1. Ti5NbRu6 [Immm], (001) surface, 6.5 Å film: DFT-PBEsol E_vac − E_F 4.63 eV
2. Ti₃NSe [Cmcm], (110) facet, 6.1 Å thick: mBEEF (remark: doubtful: it includes the strain energy of another functional's geometry) surface formation energy 1.50 J/m^2
3. MgMo₄Ir₅ [P4/mmm], (110) facet, 7.8 Å thick: DFT-PBEsol calculated band gap 0.00 eV
4. K₂CdSiTe₄ [I4̄2m], (100) facet, 8.5 Å thick: DFT-HSE06 calculated band gap 2.50 eV